Calculated properties

| formula | symmetry | case | method | remark | result |
|---|---|---|---|---|---|
| amorphous In-Zn mixed oxide with a molar In-to-Zn ratio of 1:3 | - | Zn atom (bonded to 4 O; 2.87 Å from the defect) (the lower in coupling of 2 such) at an O vacancy (charge +2; the missing O was bonded to 2 In and 2 Zn; nearest metals In at 2.4 Å, In at 2.5 Å, Zn at 2.5 Å, Zn at 2.9 Å and Zn at 2.9 Å) | r2SCAN | such values missed their lab check; a learned potential made the glass | ⁶⁷Zn quadrupolar coupling constant C_Q -14.7 MHz; EFG tensor asymmetry 0.74 |
| zinc-blende InSb | - | Ca_In center, dopant-favourable growth limit, (Δμ_Ca, Δμ_In) = (-2.24, -0.41) eV with respect to the elements | r²SCAN+rVV10 with HSE06 band edges | an unsure finite-size correction; not checked against measurements | formation energy (charge 0, Fermi level at VBM) 1.92 eV; formation energy (charge -1, Fermi level at VBM) 2.00 eV; formation energy for EF in the middle of the band gap 1.82 eV |
| Mo/o-Hf0.5Zr0.5O2/Mo stack in short circuit ((001)-oriented Pca2_1 film, (110)-oriented metal) | - | 8 cation layers thick, ordered cation sublattice, bcc Mo matched to the film's in-plane cell, single-domain model with abrupt interfaces, polarization taken relative to cubic fluorite, Pt-substituted first electrode plane at the top interface | LDA on r²SCAN+rVV10 geometries | not checked against measurements; an electrode reconstructed | ΔΦBn (mean of top and bottom interfaces, up minus down polarization) 0.62 eV; energy difference between polarization states (up minus down) -1.29 J/m2 |
| gaseous Rh(Me-amd)(CO) | - | name: carbonyl(N,N'-dimethylacetamidinato)rhodium | G0W0@ωB97X-D3(BJ)//ωB97X-D3(BJ) | not checked against measurements | ionization energy of occupied level 7, counted from the highest, degenerate levels grouped 12.0 eV; ionization energy of occupied level 8, counted from the highest, degenerate levels grouped 13.7 eV; ionization energy of occupied level 9, counted from the highest, degenerate levels grouped 14.2 eV; ionization energy of occupied level 10, counted from the highest, degenerate levels grouped 14.5 eV; ionization energy of occupied level 11, counted from the highest, degenerate levels grouped 14.9 eV; ionization energy of occupied level 12, counted from the highest, degenerate levels grouped 15.0 eV |
| SiH3Cl* on Si-terminated tetragonal WSi2(112) with O* preadsorbed at 12.9 nm⁻² | - | supercell area of 1.24 nm² | RPBE//rev-vdW-DF2 | the same calculation in rev-vdW-DF2 missed its lab check on clean surfaces; the surface itself rearranges; it may split as it lands; may include a further rebuilding of the surface | surface binding energy of the adsorbate, Eb (negative if bound) 0.16 eV |
| zinc-blende SiGe | F-43m | interstitial vanadium (V, which isn't a vacancy), an ordered alloy, charge +1, spin 2, about Td symmetry, nucleus: Ge with 4 Si at 2.40 Å, 6.21 Å from the atom with the most spin, mean of 24 alike | PBEsol on HSE06 geometries | the ground state is unsure; not a gapped ground state in this method; the isotropic part lacks core polarization | ⁷³Ge Fermi contact hyperfine interaction -1.22 MHz; ⁷³Ge dipolar hyperfine constant T (A∥ = a_iso + 2T) -0.06 MHz |
| interstitial F at the coincidence interface of Si-terminated NiSi2(111) with N-terminated TiN(111) | - | most stable interstitial site that displaces no host atom, one solute atom per 0.88 nm², matched at 7:12 surface cells, rotated by 10.9°, TiN strained by -2.8% and -2.8% | r2SCAN | not checked against measurements; an idealized interface, with no sites tried inside the TiN | segregation energy relative to an interstitial site in bulk NiSi2 (negative = favourable) -2.11 eV |
| amorphous mixed oxide of indium, gallium and zinc in the atomic proportions 1:4:1 | - | O atom (bonded to 3 Ga and 1 Zn; 2.42 Å from the defect) at interstitial H (charge -1; as H on metal; nearest metals Ga at 1.6 Å, Ga at 1.6 Å, Ga at 2.5 Å, Ga at 3.1 Å and Ga at 3.3 Å) | r2SCAN | such values missed their lab check; a learned potential made the glass; usually not the lowest form at this charge; includes a lasting rearrangement of the glass; the sign means little, as η is near 1 | oxygen-17 quadrupolar coupling C_Q -2.25 MHz; EFG tensor asymmetry 0.96 |
| monoclinic ZrO2 | - | Ir_Zr center, charge 0, spin 1/2, about C1 symmetry, nucleus: Zr with 7 O at 2.05 to 2.26 Å, 3.2 Å from the atom with the most spin | PBEsol on HSE06 geometries | hardly checked against measurements for such a metal; the isotropic part is numerically unsure by about 3 MHz; the isotropic part lacks core polarization | isotropic ⁹¹Zr HFCC -18.3 MHz |
| (0001) face of hexagonal-phase La2O3 after hydroxylation, with OH at an areal density of 10.0 nm⁻² | - | Cl atom (bonded to La of the surface; accepting 4 H bonds from O) of reacted SiCl4 (split into Cl3Si (on O) and Cl (on La)), coverage 0.83 × 10¹⁴ cm⁻² | PBEsol ΔSCF on r²SCAN+rVV10 geometries | not checked against measurements; one of several forms of this termination; the surface is metastable, as it has a lower form; other products may be lower; a little less sure, as it converged slowly | ΔBE(Cl 2p3/2) vs. Cl bonded to Si in SiCl4(g) -5.50 eV |
| one Sr atom on free-standing monolayer 1H-TaS2 with one Ta vacancy | - | - | rev-vdW-DF2 | the same calculation in r2SCAN+rVV10 missed its lab check | saddle-point energy for Sr permeation through the sheet, relative to bulk Sr -2.85 eV; energy at the through-sheet saddle point with respect to an adatom on the defect-free sheet 0.31 eV |
| initially bare monoclinic HfO2(-111), after adding 10.7 HF per nm² | - | one impact of a neutral 25 eV Ar atom, incident along the normal, aimed at a point 0.1 Å from the highest Hf atom, on a line that passes 1.08 Å from F 1.5 Å above the top and 1.79 Å from F 0.9 Å above the top, slab at 0 K, at the moment of the greatest force on the projectile | r²SCAN molecular dynamics | one trajectory, not a mean | projectile force F_proj 35.0 eV/Å; instantaneous distance of the projectile from the nearest hafnium atom 1.79 Å; depth of the incident particle beneath the highest host atom (negative when above) -1.71 Å |
| C-doped tetragonal (P42/nmc) HfO2 with C on 1.56% of anion sites and charge-compensating O vacancies on 1.56% of O sites | - | relaxed lattice, Hf32CO62 simulation cell | LDA | not checked against measurements | pseudocubic short-axis length 5.013 Å; intermediate pseudocubic lattice parameter 5.013 Å; largest pseudocubic lattice parameter 5.084 Å |
| Cu(P(CH3)3)(acac) adsorbed on Al-terminated θ-CuAl2(001) precovered with 5.5 C2H5 per nm² | - | 1.83 nm² cell, acac: acetylacetonate | r²SCAN+rVV10//rev-vdW-DF2 | the same calculation in rev-vdW-DF2 missed its lab check on clean surfaces; the surface itself rearranges; an adsorbed state may be short-lived; it may split as it lands | surface binding energy of the adsorbate, Eb (negative if bound) -0.81 eV |
| CN$_4$Si$_2$ | Aea2 | Er atom occupying a C lattice site | r2SCAN | - | number of unpaired spins in the +3 charge state (4f electrons not counted) 0.0; number of unpaired spins in the +2 charge state (4f electrons not counted) 1; number of unpaired spins in the +1 charge state (4f electrons not counted) 0.0; number of unpaired spins in the 0 charge state (4f electrons not counted) 1; number of unpaired spins in the -1 charge state (4f electrons not counted) 0.0; number of unpaired spins in the -2 charge state (4f electrons not counted) 1 |
| amorphous mixed oxide of indium, gallium and zinc in the atomic proportions 3:2:1 | - | Zn atom (bonded to 5 O; to 4 O without the defect; 2.41 Å from the defect) at interstitial H (charge -1; as a hydroxyl; nearest metals Zn at 2.4 Å, Zn at 2.6 Å, Ga at 2.7 Å, In at 2.7 Å and In at 3.0 Å) | LAK on r²SCAN geometries | such values missed their lab check; a learned potential made the glass; metals trap two of the electrons, and in HSE06 such forms are almost never as stable as charge +1; includes a lasting rearrangement of the glass | ⁶⁷Zn quadrupolar coupling constant C_Q 17.0 MHz |
| diamond cubic Si | Fd-3m | Ga on Si's site next to interstitial Mn, charge 0, spin 2, about Cs symmetry, nucleus: Si with 4 Si at 2.36 to 2.42 Å and 1 Mn at 2.74 Å, 2.74 Å from the atom with the most spin | DD-PBE0 on HSE06 geometries | - | spin density integrated over the atom's Voronoi cell 0.028 electrons |
| amorphous Ga-Zn mixed oxide with a molar Ga-to-Zn ratio of 1:2 | - | Ga atom (with a share of the trapped electrons; neighbours O at 1.94, 1.94 and 2.02 Å; nearest metal Zn at 2.43 Å; 1.6 Å from the defect) at an O vacancy holding one H (charge -1; as H on metal; the missing O was bonded to 1 Ga and 2 Zn; nearest metals Zn at 1.5 Å, Ga at 1.6 Å, Zn at 1.9 Å, Ga at 3.2 Å and Zn at 3.2 Å) | LAK on r²SCAN geometries | such values missed their lab check; a learned potential made the glass; metals trap two of the electrons, and in HSE06 such forms are almost never as stable as charge +1 | C_Q (e²qQ/h) of ⁷¹Ga -29.9 MHz; EFG tensor asymmetry 0.75 |
| amorphous In-Ga oxide (In:Ga = 3:1) | - | O atom (bonded to 1 In and 2 Ga; 2.48 Å from the defect) at an O vacancy holding one H (charge -1; as H on metal; the missing O was bonded to 3 In and 1 Ga; nearest metals In at 1.9 Å, In at 2.0 Å, Ga at 2.1 Å, In at 2.7 Å and Ga at 3.7 Å) | r2SCAN | not checked against measurements; a learned potential made the glass; it may ionize in a larger cell; metals trap two of the electrons, and in HSE06 such forms are almost never as stable as charge +1; without the cell's charged background, about 0.2 eV higher per unit of positive charge; with the core hole its sign may differ | initial-state ΔBE(O 1s) vs. the O mean in the defect-free film -0.46 eV; initial-state oxygen 1s core-electron binding energy minus that of the same atom without the defect 0.09 eV |
| oxygen-doped BAs (F-43m) with a dopant concentration of 5.7×10²⁰ atoms/cm³ (1.56% of the arsenic replaced) | - | host at its undoped r2SCAN lattice constants, regularly spaced neutral dopants with local mm2 symmetry, without spin-orbit effects | TASK on r²SCAN geometries | not checked against measurements; another form is close in energy, and other methods may prefer it | spin-down (minority) shift on doping of the lowest branch of the split conduction band edge -0.165 eV; weight of the conduction band minimum (CBM) state in its lowest split level, minority spin 38 %; ΔE on doping, 2nd-lowest split CBM level (minority spin) 0.053 eV; spectral weight of the second-lowest minority-spin level derived from the conduction-band edge 27 %; shift upon doping of the third-lowest split CB-edge level, spin-minority 0.270 eV; percentage spectral weight of the third-lowest split CBM level, minority-spin channel 32 % |
| N on O's site in amorphous Ga-Zn oxide (Ga:Zn = 2:1) | - | mean over 3 sites with 2 Ga + 2 Zn around the replaced O | HSE06 | a learned potential made the glass; not checked against measurements, and a related check on crystals missed; a single hole may be bound too weakly | Ec − ε(+/0) 1.28 eV; Ec − ε(0/-) 1.65 eV; ε(+/0) − Ev 1.78 eV; ε(0/-) − Ev 1.42 eV |
| c-SrTiO3:Nb (Pm-3m) with Nb_Ti on 6.25% of Ti sites, 1.0×10²¹ cm⁻³ | - | without spin-orbit coupling, periodic arrangement of neutral dopant atoms, undoped bulk r2SCAN cell dimensions | TASK on r²SCAN geometries | not checked against measurements; forms that distort the whole host were lower | Fermi level position above the conduction band edge of the undoped host in the rigid-band approximation (RBA) at the same electron count 0.137 eV; D(EF) for rigid bands of the pure host at matched electron density 1.5e+22 per eV per cm³ |
| cubic Al | Fm-3m | H_i-V_Al associate | r²SCAN + defect scattering theory | - | specific residual resistivity (dilute limit) 2.24 μΩ cm per at.% |
| m-HfO2(001) on a-SiO2 | - | interstitial H (charge -1; 4.5 Å into the monoclinic HfO2 from the interface; nearest its centre are H at 0.0 Å, Hf at 2.0 Å and O at 2.1 Å) in a stack | PBEsol on HSE06 geometries | atoms' shifts narrowly missed their lab check; one small model of the interface | defect-induced O 1s core-level binding-energy shift without final-state effects, for an individual atom 3.8 Å from the defect centre -0.18 eV |
| gas-phase dissociative ionization e⁻ + NbF5(OMe2) → NbF5⁺ + Me2O + 2 e⁻ | - | - | ωB97M-V//ωB97X-D3(BJ) | not checked against measurements | 0 K thermochemical limit for the reaction 14.24 eV |
| 3C-SiC | F-43m | Al on Si's site next to C on Si's site, 3C polytype, charge 0, spin 1/2, about Cs symmetry, nucleus: C with 1 C at 1.59 Å, 2 Si at 1.94 Å and 1 Al at 2.19 Å, with the most spin | r²SCAN on HSE06 geometries | - | spin density integrated over the atom's Voronoi cell 0.392 electrons |
| *Ru(CH3)F4 + *H → *RuF4 + *CH4 on the mixed Al/Ru-terminated RuAl(110) surface | - | - | rev-vdW-DF2 | this method missed its lab check; the barrier may be far too high, as the top wasn't joined to the reactant; no saddle, as the path falls straight to the products | top of the proposed energy profile, referenced to the individually adsorbed reactants 1.24 eV |
| aqueous-phase hydrolytic Si–Br bond scission facilitated by HF in the Si(SiH3)3–Br cluster representing a halogen-etched Si surface | - | 1 M etchant, 3 more waters treated explicitly, associative channel | DLPNO-CCSD(T)/CBS//B3LYP-D4 plus ωB97M-V/SMD solvation | this method missed its lab check; the change with temperature is unreliable; another of the molecules may react from a side branch more easily; rough, as its top isn't a saddle | log10 of the pseudo-first-order Eyring rate constant per bond in s⁻¹ at 80 °C and 1 mol/L etchant 4.5 |
| splitting of surface-bound N2O into surface-bound N2 and one oxygen adatom on ruthenium (0001) precovered with methylcyclopentadienyl at an areal density of 1.9 nm⁻² | - | supercell area of 1.59 nm² | r²SCAN+rVV10//rev-vdW-DF2 | not checked against measurements | ΔEr (each adsorbed species calculated separately) -2.89 eV |
| aqueous cleavage of the Ge-Ge bond of Ge(OH)-Ge at a corner of a ten-atom cage cut from germanium and capped with H, as on a (111) face (a cluster model of germanium) by water | - | 3 additional explicit water molecules, pure water, associative mechanism | r²SCAN-D4/SMD//B3LYP-D4 | this method missed its lab check; no saddle was found, so a constrained structure stands in for it; in ωB97M-V/SMD it lies below a neighboring minimum, so is no barrier from that side | relative Gibbs energy of TS2 (Ge-Ge cleavage, 25 °C, separated reactants = 0) 129.0 kJ mol⁻¹ |
| single Si atom on free-standing monolayer h-BN with a four-atom hole (one N and its three neighbours) whose 6 edge atoms are each terminated by one H | - | - | RPBE-D3(0) on r²SCAN+rVV10 geometries | barely checked against measurements | energy required to remove the atom from its most stable site to the free-atom state 0.81 eV; deepest-site energy with respect to the adsorbed atom on the undefected layer -0.16 eV |
| reaction Ir(hfac)(CO)2* → Ir(CO)2* + hfac* on Ir(111) precovered with 5.0 O per nm² | - | 1.61 nm² cell, hfac: hexafluoroacetylacetonate | rev-vdW-DF2 | this method missed its lab check on clean surfaces' barriers; the barrier may be far too high, as the path may not begin at the reactant's lowest pose; DFT didn't follow the whole path; the clean surface's value is doubtful | transition-state energy relative to that on the clean surface, both referenced to the gas phase 1.04 eV |